amorphous Y0.7Hf0.3O1.41N0.16 on 4H-SiC | r2SCAN (remark: a learned potential made the glass) | density of the dielectric: 6.248 g/cm³ | insulator's high-frequency relative permittivity ε∞: 4.072
InP(110)/InGaAs2(100) [zincblende (110)] junction, fit 3 | HSE06 (remark: this method missed its lab check) | hole barrier from InP into InGaAs2: -0.49 eV | electron barrier from InGaAs2 into InP: 0.31 eV
interface of Al0.9375Ga0.0625As with GaP0.5625Sb0.4375 on GaAs(001) | HSE06 with spin–orbit coupling | electron barrier from Al0.9375Ga0.0625As into GaP0.5625Sb0.4375: 0.249 eV | hole barrier from Al0.9375Ga0.0625As into GaP0.5625Sb0.4375: -0.874 eV | theoretical energy gap of Al0.9375Ga0.0625As: 1.968 eV | theoretical energy gap of GaP0.5625Sb0.4375: 1.343 eV
Sn substituting for Ge or Si at the Ti5Si3(0001)/Si0.5Ge0.5(111) interface, 0.63·10¹⁴ at./cm² | r2SCAN (remark: another sort of site lies lower; an idealized interface; this method failed its lab check) | change in electron barrier height upon doping: 0.00 eV
TaVO5(101)/WSe2(0001) | r2SCAN+rVV10 | work of separation per unit area: 0.17 J/m^2 | shortest film–substrate distance: 2.91 Å | dipole potential step across the interface: 1.32 eV
CuInS2(110)/CuAlSe2(110) junction, fit 2 | HSE06 (remark: this method missed its lab check) | electron barrier from CuAlSe2 into CuInS2: -1.18 eV
SiO2(001) [I-42d]/tetragonal MoO2(001) | r2SCAN+rVV10 (remark: this method missed its lab check) | out-of-plane electronic dielectric constant of the film: 2.21
Y3Ge5(0001)/Ge(111) interface | r2SCAN (remark: an idealized interface; this method failed its lab check) | electron injection barrier at the contact: -0.07 eV | p-type Schottky barrier height: 0.43 eV
crystalline Zr3AlC4/amorphous ZrO2 interface, with 2 interfacial O atoms per nm² | r2SCAN with HSE06 band edges (remark: a learned potential made the glass; doubtful) | Schottky barrier height for holes: 4.337 eV
film of Ir(001) on BaO-ended BaTiO3(001) | r2SCAN+rVV10 (remark: the interface didn't stay intact; this method failed a lab check: a work of adhesion's change between two substrates) | interface separation energy: 1.17 J/m^2 | work of adhesion Wad (at most 2γ_metal): 1.17 J/m^2 | contact angle: 132 °
CuAlSe2(101)/CuInSe2(101) junction, fit 2 | r2SCAN+rVV10 with HSE06 band edges (remark: this method missed its lab check) | hole barrier from CuAlSe2 into CuInSe2: -0.44 eV | electron barrier from CuInSe2 into CuAlSe2: 1.13 eV
RuGe(110)/Sc2O3(110) | r2SCAN+rVV10 | work of separation per unit area: 1.41 J/m^2 | shortest film–substrate distance: 1.82 Å | dipole potential step across the interface: 2.42 eV
film of Pd(001) on BaSO4(001) | r2SCAN+rVV10 | interfacial distance: 2.10 Å
monolayer antimonene on Ag(110) | r2SCAN+rVV10 with HSE06 band edges (remark: this method failed a lab check: a barrier's change between two contacts, against spectra) | Schottky barrier height for electrons: 0.629 eV | Schottky barrier height for holes: 0.84 eV
HfSeS/WSeS heterobilayer | HSE06 with r2SCAN's spin-orbit shift | theoretical energy gap of WSeS: 1.904 eV | theoretical energy gap of HfSeS: 1.411 eV
hexagonal ZnS(0001)A [4H polytype]/CdCl2(0001) | r2SCAN+rVV10 | work of separation per unit area: 0.22 J/m^2 | shortest film–substrate distance: 2.29 Å | dipole potential step across the interface: 0.19 eV